rock-salt InN [Fm3̄m] (using the ZrN cell parameters) was studied in AM05, where its Hill shear modulus equals 123.2 GPa, its Hill-averaged Young's modulus equals 315.2 GPa, its elastic stiffness c11 equals 390.3 GPa, its elastic stiffness c12 equals 161.8 GPa and its elastic stiffness c44 equals 129.6 GPa.

In the lab, TiN (Fm-3m) shows a shear modulus of 176.2 GPa, a Young's modulus of 440 GPa, a C11 of 625 GPa (cubic), a C12 of 165 GPa (cubic), a C44 of 163 GPa (cubic) and a Poisson's ratio of 0.25. Within SevenNet-l3i5 (machine-learned potential), rock-salt TiN is found to have a Hill shear modulus of 140.2 GPa, a Hill-averaged Young's modulus of 362.3 GPa, an elastic stiffness c11 of 509.5 GPa, an elastic stiffness c12 of 180.5 GPa, an elastic stiffness c44 of 126.0 GPa and a VRH Poisson's ratio of 0.292.

SnGe [F-43m] was studied in GFN1-xTB (tight binding), where its Hill shear modulus equals 22.31 GPa, its Hill-averaged Young's modulus equals 60.06 GPa, its elastic stiffness c11 equals 86.21 GPa, its elastic stiffness c12 equals 54.32 GPa and its elastic stiffness c44 equals 27.94 GPa.

Within PET-OMat-S (machine-learned potential), ordered NiGe₀.₂₅Si₀.₇₅ [Pm] is found to have a Hill shear modulus of 58.48 GPa and a Hill-averaged Young's modulus of 155.9 GPa.